the aqueous cleavage of the Si-O bond of SiF2-O in the ring SiF2O(SiH2O)2 (a cluster model of strained SiO2) by water (helped by H3PO4), 3 further explicit waters, etchant at 1 mol/L, associative path
functional: ωB97M-V/C-PCM//B3LYP-D4
remark: this method missed its lab check
ΔG(IM2) relative to isolated reactants (adduct, T = 25 °C): 35.7 kJ/mol
Gibbs free energy of TS3 (Si-O bond cleavage and H transfer) relative to the separated reactants at 25 °C: 35.9 kJ/mol